Calculated properties

When an O atom (bonded to 2 Ga and 1 Zn; 1.97 Å from the defect) at interstitial H (charge -1; as a hydroxyl; nearest metals Ga at 2.4 Å, Ga at 2.5 Å, Ga at 2.6 Å, Ga at 2.8 Å and Zn at 3.0 Å) in amorphous Ga-Zn-O with Ga:Zn = 2:1 is calculated with HSE06 on r2SCAN geometries (remark: such values missed their lab check; a learned potential made the glass; metals trap two of the electrons; includes a lasting rearrangement of the glass), the ¹⁷O quadrupolar coupling constant C_Q is 5.41 MHz.
We ran HSE06 on r2SCAN geometries on an O atom (bonded to 3 In and 1 Ga; 2.45 Å from the defect) at an O vacancy holding one H (charge -1; as H on metal; the missing O was bonded to 2 In and 2 Ga; nearest metals In at 1.9 Å, Ga at 2.1 Å, In at 2.2 Å, Ga at 2.3 Å and Ga at 3.4 Å) in amorphous In-Ga oxide (In:Ga = 2:1) (remark: such values missed their lab check; a learned potential made the glass; it may ionize in a larger cell; metals trap two of the electrons, and in HSE06 such forms are almost never as stable as charge +1; includes a lasting rearrangement of the glass) and found that its ¹⁷O quadrupolar coupling constant C_Q is 4.37 MHz.
When an O atom (bonded to 3 In and 1 Zn; 3.66 Å from the defect) at an O vacancy holding two H (charge 0; as two H on metals; the missing O was bonded to 1 In and 2 Zn; nearest metals Zn at 2.0 Å, In at 2.1 Å, Zn at 2.3 Å, In at 3.4 Å and In at 3.4 Å) in amorphous In-Zn oxide (In:Zn = 2:1) is calculated with HSE06 on r2SCAN geometries (remark: such values missed their lab check; a learned potential made the glass), the ¹⁷O quadrupolar coupling constant C_Q is 3.14 MHz.
When an O atom (bonded to 1 Ga and 2 Zn at 1.79 to 1.89 Å) in amorphous Ga-Zn-O with Ga:Zn = 1:1 (defect-free, melt-quenched sample 8) is calculated with r2SCAN with semicore states (remark: such values missed their lab check; a learned potential made the glass), the ¹⁷O quadrupolar coupling constant C_Q is 4.41 MHz.
When an O atom (bonded to 3 Ga; 2.70 Å from the defect) at interstitial H (charge -1; as H on metal; nearest metals Zn at 1.7 Å, Ga at 1.7 Å, Zn at 2.5 Å, Ga at 2.9 Å and Ga at 3.1 Å) in amorphous Ga-Zn-O with Ga:Zn = 5:1 is calculated with DFT (r2SCAN) (remark: such values missed their lab check; a learned potential made the glass; usually not the lowest form at this charge), the ¹⁷O quadrupolar coupling constant C_Q is 4.05 MHz and the EFG tensor asymmetry is 0.72.
When an O atom (bonded to 3 In and 1 Zn; 3.93 Å from the defect) at interstitial H (charge -1; as a hydroxyl; nearest metals Zn at 2.5 Å, In at 2.5 Å, In at 2.7 Å, In at 2.8 Å and In at 3.0 Å) in amorphous In-Ga-Zn oxide (In:Ga:Zn = 4:1:1) is calculated with HSE06 on r2SCAN geometries (remark: such values missed their lab check; a learned potential made the glass; metals trap two of the electrons, and in HSE06 such forms are almost never as stable as charge +1; includes a lasting rearrangement of the glass), the ¹⁷O quadrupolar coupling constant C_Q is 2.74 MHz.
When an O atom (bonded to 2 In, 1 Ga and 1 Zn; to 1 In, 1 Ga and 1 Zn without the defect; 3.48 Å from the defect) at interstitial H (charge +1; as a hydroxyl; nearest metals Ga at 2.2 Å, Zn at 2.4 Å, Zn at 2.6 Å, Ga at 2.9 Å and In at 2.9 Å) in amorphous In-Ga-Zn oxide (In:Ga:Zn = 2:1:3) is calculated with HSE06 on r2SCAN geometries (remark: such values missed their lab check; a learned potential made the glass), the ¹⁷O quadrupolar coupling constant C_Q is -4.11 MHz.
When an O atom (bonded to 2 In and 2 Zn; 3.91 Å from the defect) at interstitial H (charge -1; as a hydroxyl; nearest metals Zn at 2.4 Å, Zn at 2.5 Å, Zn at 2.7 Å, Zn at 2.8 Å and In at 2.8 Å) in amorphous In-Zn oxide (In:Zn = 1:5) is calculated with LAK on r2SCAN geometries (remark: such values missed their lab check; a learned potential made the glass; it may ionize in a larger cell; metals trap two of the electrons, and in HSE06 such forms are almost never as stable as charge +1; includes a lasting rearrangement of the glass), the ¹⁷O quadrupolar coupling constant C_Q is 2.14 MHz.
When an O atom (bonded to 1 In and 3 Zn; 3.87 Å from the defect) at an O vacancy (charge 0; the missing O was bonded to 1 In and 3 Zn; nearest metals In at 1.5 Å, Zn at 1.9 Å, Zn at 2.2 Å, Zn at 2.9 Å and Zn at 3.3 Å) in amorphous In-Zn oxide (In:Zn = 1:1) is calculated with LAK on r2SCAN geometries (remark: such values missed their lab check; a learned potential made the glass; the sign means little, as η is near 1), the ¹⁷O quadrupolar coupling constant C_Q is 2.83 MHz.
We ran r2SCAN with semicore states on an O atom (bonded to 1 Ga and 2 Zn at 1.79 to 1.97 Å) in amorphous In-Ga-Zn-O (In:Ga:Zn = 2:3:1) (defect-free, melt-quenched sample 4) (remark: such values missed their lab check; a learned potential made the glass) and found that its ¹⁷O quadrupolar coupling constant C_Q is 5.50 MHz.
We ran r2SCAN with semicore states on an O atom (bonded to 2 In and 2 Zn at 1.94 to 2.24 Å) in amorphous In-Ga-Zn-O (In:Ga:Zn = 2:1:2) (defect-free, melt-quenched sample 7) (remark: such values missed their lab check; a learned potential made the glass) and found that its ¹⁷O quadrupolar coupling constant C_Q is 2.16 MHz.
We ran DFT (r2SCAN) on an O atom (bonded to 2 In, 1 Ga and 1 Zn; 3.10 Å from the defect) at an O vacancy with one H 4.1 Å away (charge +1; as H on metal; the missing O was bonded to 2 Ga and 1 Zn; the metals nearest to the vacant site are Zn at 2.0 Å, Ga at 2.5 Å, Ga at 3.3 Å, In at 3.6 Å and In at 3.7 Å) in low-density amorphous structure of InGaZnO₄ at 4.75 grams per cubic centimetre (remark: such values missed their lab check; a learned potential made the glass; includes a lasting rearrangement of the glass; the sign means little, as η is near 1) and found that its ¹⁷O quadrupolar coupling constant C_Q is 3.32 MHz and its EFG tensor asymmetry is 0.96.